Calculated properties

Task: estimate the PBEsol+DMFT result for orthorhombic CoScP(010) [Pnma] (5.6 Å slab).
Answer: largest lasting magnetic moment of any d shell in the paramagnetic regime 0.261 μ_B, highest instantaneous on-site magnetic moment of the d electrons 1.417 μ_B and quasiparticle mass enhancement 1.350

Task: estimate the MACE-MPA-0 (machine-learned potential) result for rhombohedral BiY2Te [R-3m].
Answer: compression modulus 54 GPa